a-In–Ga–Zn–O with cation ratio In:Ga:Zn = 2:1:3, Zn atom (bonded to 4 O at 1.90 to 2.10 Å), defect-free, quenched sample 4 | r2SCAN with semicore states (remark: such values missed their lab check; a learned potential made the glass) | electric quadrupole interaction constant C_Q(⁶⁷Zn): -27.7 MHz
4H-carborundum, Al_{Si}-P_{Si}, in its lowest form at each charge | HSE06 (remark: not checked against measurements) | P_min (q = 0), lowest principal value of the elastic dipole tensor P_ij (P > 0 for expansion): 0.4 eV | middle principal value of the elastic dipole tensor P_ij at q = 0 (positive = expands the crystal): 1.0 eV | P_1 in the 0 charge state (elastic dipole principal values ordered P_1 ≥ P_2 ≥ P_3, positive for dilatation of the crystal): 2.2 eV
ZnEt2 adsorbed on bare rutile GeO2(110), coverage 0.93 per nm², intact | rev-vdW-DF2//r2SCAN+rVV10 (remark: not checked against measurements; depends on the slab's thickness; at best metastable, as a reacted form is lower in r2SCAN+rVV10) | adsorption energy E_ads (negative = exothermic): -0.94 eV
cubic gallium monophosphide (GaP) (No. 216), recoiling Ga atom, bonded to 4 P, 144-atom cell at 0 K, kicked along [0.27 -0.77 1], 48° from pointing at a bonded neighbour, on a line that passes 0.9 Å from the Ga atom 3.8 Å ahead, one trajectory after a recoil of 13.1 eV | r2SCAN molecular dynamics | excess potential energy over the defect-free crystal at t = 6.77 fs: 0.73 eV | excess potential energy over the defect-free crystal at t = 8.69 fs: 1.13 eV | excess potential energy over the defect-free crystal at t = 12.65 fs: 1.97 eV | excess potential energy over the defect-free crystal at t = 18.93 fs: 2.85 eV | excess potential energy over the defect-free crystal at t = 25.66 fs: 3.47 eV | excess potential energy over the defect-free crystal at t = 40.69 fs: 6.04 eV